Calculated properties

Within DFT-PBE, SnIn$_2$S$_2$Te$_2$ (space group I$\bar{4}$m2) is found to have a formation energy of -0.22 eV per atom.
BAlAsSb (space group P3m1) was studied in PET-MAD-S 1.6 (machine-learned potential), where its formation energy equals 0.26 eV per atom.
Within revPBE+D3(BJ), In$_2$SeS (space group P$\bar{3}$m1) is found to have a formation energy of -0.57 eV per atom.
Within MACE-MPA-0+D3(BJ) (machine-learned potential), rhombohedral silver tantalate (space group R3c) is found to have a formation energy of -2.17 eV per atom.